Within r2SCAN+rVV10, the (001) surface of CaHf3S6 (C2/m) is found to have a surface formation energy of 0.64 J/m².